An interstitial titanium atom in monoclinic hafnia (charge +1, spin 1/2, about Ci symmetry, nucleus: Ti with 6 O at 2.02 to 2.52 Å and 2 Hf at 2.51 Å, part of the defect and with the most spin) was studied in PBEsol on HSE06 geometries (remark: not checked against measurements), where its quadrupole coupling constant eQV_zz/h for titanium-47 equals 90.1 MHz.
A copper substitutional on titanium in anatase titania (space group I4$_1$/amd) (charge -2, spin 1/2, about C2v symmetry, nucleus: Ti with 6 O at 1.86 to 2.01 Å, 3.71 Å from the atom with the most spin, mean of 2 alike) was studied in HSE06 (remark: not checked against measurements), where its quadrupole coupling constant eQV_zz/h for titanium-47 equals -13.9 MHz and its EFG asymmetry parameter η equals 0.56.
An interstitial titanium atom in beta-silicon nitride (charge +2, spin 1, about S6 symmetry, nucleus: Ti with 6 N at 2.39 Å, part of the defect and with the most spin) was studied in HSE06 (remark: not checked against measurements), where its quadrupole coupling constant eQV_zz/h for titanium-47 equals 49.1 MHz and its EFG asymmetry parameter η equals 0.00.
Within HSE06, a titanium substitutional on hafnium in HZO (space group Pc) (polar orthorhombic phase, Hf and Zr in alternate (001) planes, charge +2, spin 1, about C1 symmetry, nucleus: Ti with 7 O at 1.90 to 2.21 Å, part of the defect, 2.21 Å from the atom with the most spin) (remark: not checked against measurements; a lower, rearranged state exists) is found to have a quadrupole coupling constant eQV_zz/h for titanium-47 of 31.9 MHz and an EFG asymmetry parameter η of 0.14.